Simulation summary

With r2SCAN, we obtain for Zr$_3$GeAs (Cmcm, #63) a DOS within ~0.2 eV of E$_F$ of 0.659 states/eV per atom, a Hill-averaged shear modulus G$_H$ of 38.90 GPa, a Hill-averaged Young's modulus of 104.9 GPa, a polycrystalline Poisson's ratio ν (Hill average) of 0.348, a longitudinal wave velocity of the polycrystalline aggregate of 5.036 km s⁻¹ and a transverse sound velocity v$_t$ of the polycrystalline aggregate of 2.428 km s⁻¹.
With LDA (VWN), we obtain for FeRhPd2 (P4/mmm) (spins up-up-down) a total magnetic moment per atom of 0.34 μ_B/atom.
Calculations on NaAg2InCl6 (R3) with PBEsol yield a static relative permittivity of 8.9.
With PET-OMat-S (machine-learned potential), we obtain for KYNiCl6 (P312) a K$_0$ of 17 GPa.
With r2SCAN, we obtain for MoAl$_2$C$_2$ (P$\bar{6}$m2, #187) a theoretical density of 4.915 g cm⁻³, a nearest-neighbor distance averaged over all atoms of 2.060 Å, a lattice parameter a of 3.097 Å, a unit-cell edge length c of 14.15 Å and a d$_{avg}$ (Al site to first-shell neighbours) of 2.136 Å.
With PET-OMat-S (machine-learned potential), we obtain for Chevrel-phase UMo₆S₈ (+1% biaxial strain in the (10-10) plane) a volume per atom of 18.2 Å^3/atom.
With r2SCAN, we obtain for AlAg (Pm$\bar{3}$m, #221) a formation energy per atom of 0.08 eV atom⁻¹.
With PET-MAD-S 1.6 (machine-learned potential), we obtain for PbGa$_4$Zn$_3$Sr$_2$ (P$\bar{4}$m2, #115) (+1.6% strain along [110], no Poisson relaxation) an elastic strain energy of 1.341 meV per atom and a σ (uniaxial, tension positive) of 1.224 GPa.
Calculations on SnCd$_2$Pb$_2$Se$_5$ (P$\bar{1}$, #2) (at p = 1 GPa) with r2SCAN yield a calculated E$_g$ (direct) of 1.136 eV.
With SOGGA, we obtain for Sn$_5$Se$_5$S (Cm, #8) a volume per atom of 25.9 Å^3/atom.
Calculations on BaCu2O2 (I41/amd) (+2% biaxial strain in the (001) plane) with rigid-ion Morse (force field) (remark: doubtful: it relaxed to a cell whose proportions differ from the given one's by over 8%) yield an elastic strain energy of 2.913 meV per atom and an average in-plane stress (tensile positive) of 1.383 GPa.
Calculations on IrTa (Pm$\bar{3}$m, #221) with r2SCAN+SOC yield a DOS within ~0.2 eV of E$_F$ of 1.240 states/eV per atom.